- InGa2AlO6 in R3: MACE-MPA-0 (machine-learned potential) (remark: without LO-TO splitting) ω_max(Γ) 650 cm^-1
- ordered Cd0.5Zn0.5O in #160: DFT (LDA) (remark: without LO-TO splitting) ω_max(Γ) 563 cm^-1
- Mn3PtPdNi in Pmm2: PET-OMat-S (machine-learned potential) (remark: not the ground state; without LO-TO splitting) ω_max(Γ) 250 cm^-1
- RuTiPb2O6 in #25: SevenNet-0 (machine-learned potential) (remark: without LO-TO splitting) ω_max(Γ) 575 cm^-1